HSE06-D3(BJ)//r2SCAN+rVV10 run on unpassivated, adsorbate-free Si(001) surface, 2×1, reaction Si3H8(g) → Si3H7* + H* (dissociative adsorption) at neighbouring atoms of two dimers in one row (bare Si and bare Si), 2.36 nm² surface cell (remark: r2SCAN+rVV10 missed its lab check on barriers) finished: Ea from the adsorbed state = 0.32 eV, apparent activation energy (TS relative to the separated reactants) = -0.72 eV, overall energy barrier (largest rise from any state to a later one) = 0.32 eV
HSE06-D3(BJ)//r2SCAN+rVV10 run on amorphous SiO2 with 4.1 OH per nm², reaction C3H9Si* + H2O → C3H10OSi + H* at a full inhibitor layer of (dimethylamino)trimethylsilane (bound by SiMe3(NMe2) + H* → SiC3H9* + C2H7N; 2.8 per nm²), 1.45 nm² cell (remark: r2SCAN+rVV10 missed its lab check on layers' densities and losses; one patch of a glass that a learned potential made; the slab has a lower form) finished: activation barrier relative to the adsorbed state = 1.77 eV, apparent barrier (transition state vs. separated reactants) = 1.27 eV, E(adsorbed products) − E(separated reactants) = -0.10 eV, reaction energy between isolated reactants and isolated products = 0.46 eV, ΔE_des (gaseous product) = 0.55 eV